| Compound | Symmetry | Case | Functional | N(E) within ~0.4 eV of E$_{F}$ [states/eV per atom] |
|---|---|---|---|---|
| Ge$_{2}$PtZr$_{6}$ | P31m | neutral antisite Pt on the Ge sublattice, 27-atom cell | DFT-r2SCAN | 0.915 |